Computed values

HfZr2Pt4Bi4 (C2, monoclinic) / r²SCAN / atomic volume: 24.6 Å^3/atom
Ga2Al2N3Sb (Cm) / r²SCAN / atomic volume: 16.8 Å^3/atom
YPd (Cmcm) / GGA-PBEsol / density of electronic states g(E) within roughly 0.2 eV on either side of the Fermi level: 0.675 states/eV per atom / mean Fermi velocity ⟨v_F⟩: 4.671 10⁵ m/s / G_VRH: 30.17 GPa / E_VRH: 81.56 GPa / polycrystalline Poisson's ratio ν (Hill average): 0.352 / longitudinal sound velocity v_l (polycrystalline): 4.192 km s⁻¹
CuNb2Sb3 (P-4m2) / GGA-PBEsol / ΔE_f: -0.23 eV per atom
C6H16Al2Cl4N2 (P-1, triclinic), -0.5% [010] uniaxial strain / HSE06+BSE / binding energy of the lowest zero-momentum exciton: 1.705 eV / E_X (lowest bright state): 5.823 eV / refractive index at 589 nm including excitonic effects: 1.695
Rb4ZnCdSiSn (Cm, monoclinic) / r²SCAN / hole effective mass (harmonic mean over directions): 1.144 m_0
MnNiSb2 (P-3m1, trigonal) / r²SCAN (remark: not the ground state) / magnetic moment: 1.04 μB per atom
BaMgBiF (P4/nmm) / revTPSS (remark: doubtful: it includes the strain energy of another functional's geometry) / ΔE_f: -1.90 eV per atom
C8H6N2O2Te4 (P-1), at 1.5 GPa / HSE06+D3(BJ) / atomic volume: 12.6 Å^3/atom
C50H56F4N4S2 (P-1, triclinic) / PBEsol+D3(BJ) (remark: doubtful) / hole effective mass (harmonic mean over directions): 4.572 m_0
ordered Mg0.6Hg0.4Se (I-4m2, tetragonal), (001) in-plane biaxial strain of +1.5%, no out-of-plane cell relaxation / DD-r2SCANH / calculated smallest direct gap: 1.526 eV
CdGa2GeAs4 (I-42m, tetragonal) / TASK / hole effective mass (harmonic mean over directions): 0.160 m_0